## Ge in place of one Si atom 5.0 Å below the Si/Ti-terminated TiSi(210) surface, axes b < c < a
rev-vdW-DF2 results
signed vertical distance of Ge above the clean slab's top atoms: -4.97 angstrom
Ge offset from the lattice site: 0.05 angstrom
minimum Ge–Si interatomic distance: 2.45 angstrom
minimum Ge–Ti interatomic distance: 2.56 angstrom
q_Bader(Ge): -1.15 e
max. host atom displacement: 0.05 angstrom